Computed values

Crystal, Theory, Remark, Result
tetragonal AgGaS2(101)/tetragonal InGaP2(100) [zincblende (110)] heterojunction, r2SCAN+rVV10 with HSE06 band edges, -, valence-band edge of AgGaS2 above that of InGaP2 -0.610 eV; conduction-band edge of AgGaS2 above that of InGaP2 -0.119 eV
α-SnWO4(110)/rhombohedral MgCN2(01-12) heterojunction, r2SCAN+rVV10 with HSE06 band edges, -, valence-band edge of SnWO4 above that of MgCN2 -0.346 eV; conduction-band edge of SnWO4 above that of MgCN2 -3.59 eV
Li/InP(110), DFT-r2SCAN, -, specific interface energy γ_i -3.01 J/m2
P6/mmm BaAg5(0001) on P63mc CdS(11-20), r2SCAN+rVV10, -, shortest interatomic distance across the interface 2.64 angstrom; interface dipole -2.27 eV
double perovskite tricalcium tungstate, DFT-r2SCAN, -, total magnetic moment per atom 0.0 μ_B/atom
hexagonal Mg(0001) on top of rhombohedral KYS2(0001), r2SCAN+rVV10 with HSE06 band edges, this method failed a lab check: a barrier's change between two metals on one substrate, Schottky barrier height for electrons 2.91 eV; Schottky barrier height for holes 0.337 eV
tetragonal TaO2(110) on top of trigonal Cs2PtC2(10-10), r2SCAN+rVV10, this method failed a lab check: work of separation, work of separation W_sep 0.319 J/m2
cubic NaCl(100) on top of palmierite-type Ba3P2O8(0001), r2SCAN+rVV10, -, work of separation W_sep 0.275 J/m2; shortest interatomic distance across the interface 2.57 angstrom; interface dipole 1.16 eV